Y2Pt2Te (P-6m2), in the unit cell of Y2Ni2Te
functional: GGA-PBEsol
remark: doubtful
room-temperature resistivity: 70.9 uOhm cm

HfZrTi2N2 (Pm)
functional: r²SCAN
room-temperature resistivity: 36.2 uOhm cm

V2Ru3In (P4/mmm)
functional: r²SCAN
room-temperature resistivity: 111.0 uOhm cm

AuCuZn2 (Pmmn)
functional: GGA-PBEsol
room-temperature resistivity: 6.2 uOhm cm

MgScRh (P-62m)
functional: GGA-PBEsol
room-temperature resistivity: 54.2 uOhm cm

SrMgCu2Ga2 (P-3m1)
functional: r²SCAN
room-temperature resistivity: 11.6 uOhm cm

Hf2TiN (Immm)
functional: GGA-PBEsol
room-temperature resistivity: 27.8 uOhm cm

TiIr2In (I4/mmm)
functional: r²SCAN
room-temperature resistivity: 11.8 uOhm cm

Rh2CuAl5 (Pm)
functional: GGA-PBEsol
room-temperature resistivity: 15.1 uOhm cm

Sr4PtAu (P4/mmm)
functional: GGA-PBEsol
room-temperature resistivity: 33.4 uOhm cm

RuO2 (P42/mnm), +2.25% shear strain between [100] and [001]
functional: r²SCAN
room-temperature resistivity: 32.5 uOhm cm
experiment: unstrained RuO2 (P42/mnm): resistivity = 40 μΩ cm (298 K)

La4N3 (Pm-3m)
functional: GGA-PBEsol
room-temperature resistivity: 46.8 uOhm cm

BaSrGa4 (P6/mmm)
functional: GGA-PBEsol
room-temperature resistivity: 67.1 uOhm cm

LaIr2B2N (I4/mmm)
functional: GGA-PBEsol
room-temperature resistivity: 16.8 uOhm cm

FeB-type TiSi (Pnma), +1% biaxial strain in the (001) plane, other dimensions held
functional: r²SCAN
room-temperature resistivity: 22.5 uOhm cm
experiment: unstrained TiSi (Pnma): resistivity = 63 μΩ cm (298 K)

Mg3Pd3In (R-3m)
functional: GGA-PBEsol
room-temperature resistivity: 12.5 uOhm cm

bcc molybdenum
functional: r²SCAN
room-temperature resistivity: 5.4 uOhm cm
experiment: resistivity = 5.2 μΩ cm (bulk)

TaRh (P21/m)
functional: GGA-PBEsol
room-temperature resistivity: 20.2 uOhm cm

Au5Cu (P4/mmm)
functional: GGA-PBEsol
room-temperature resistivity: 2.8 uOhm cm

ZnNiSb2 (P-3m1), in the unit cell of AuNiSb2
functional: GGA-PBEsol
room-temperature resistivity: 18.9 uOhm cm

Lu2N (R-3m)
functional: GGA-PBEsol
room-temperature resistivity: 26.3 uOhm cm

niobium(II) sulfide (P-6m2)
functional: r²SCAN
room-temperature resistivity: 18.6 uOhm cm

NbRuCu2 (P4/mmm)
functional: r²SCAN
remark: doubtful
room-temperature resistivity: 25.1 uOhm cm

Ti6GeSi2 (P-62m)
functional: GGA-PBEsol
room-temperature resistivity: 38.7 uOhm cm

Hf3VN4 (P-6m2), in the unit cell of Hf3NbN4
functional: GGA-PBEsol
room-temperature resistivity: 84.5 uOhm cm

HfTiSn (I4mm)
functional: r²SCAN
room-temperature resistivity: 62.4 uOhm cm

HfCuGa (P-6m2)
functional: r²SCAN
room-temperature resistivity: 21.7 uOhm cm

Ir3Cu (P4/mmm)
functional: r²SCAN
room-temperature resistivity: 6.2 uOhm cm

Sc2SeP (R-3m)
functional: r²SCAN
room-temperature resistivity: 17.9 uOhm cm

ZrPdAl (P63/mmc), in the unit cell of ZrNiAl
functional: GGA-PBEsol
room-temperature resistivity: 25.5 uOhm cm

ZrNiSi2 (P4mm)
functional: GGA-PBEsol
room-temperature resistivity: 22.2 uOhm cm

Be5Co (F-43m)
functional: r²SCAN
room-temperature resistivity: 16.0 uOhm cm